Computed values

formula & symmetry & case & method & result \\
\hline
(001)-oriented LiGaAs2O7 surface & C2, No. 5 & half a layer of LiGa termination above O & DFT-r2SCAN & position of filled surface states above the valence band edge 0.82 eV; mean in-plane tensile surface stress -1.6 N/m \\
(001)-oriented AgPtTeO6 surface & C2/c, No. 15 & 3 O termination above PtTe & DFT-r2SCAN & workfunction 8.46 eV \\
Mg4Sb2O9 & P-3c1, No. 165 & Mg vacancy, crystallographic site 4d, x/a = 1/3, y/b = 2/3, z/c = 0.31 & r²SCAN with HSE06 band edges & zero-phonon line for electron capture in charge state -1 2.52 eV; Franck-Condon shift dFC for capture of an electron by a center of charge -1 1.19 eV; mean phonon energy ħω for electron capture at q = -1 62 meV; lower bound on the HR factor for electron capture at charge -1 19.3; classical energy barrier to non-radiative electron capture by the defect in charge state -1 0.37 eV; emission peak energy for radiative electron capture in charge state -1 1.33 eV \\
(101)-oriented K2NiF4-type Ba2ZrO4 surface & - & half a layer of O termination above Ba & DFT-r2SCAN & outward shift δz of outer O atoms with respect to mid-slab -0.11 Å \\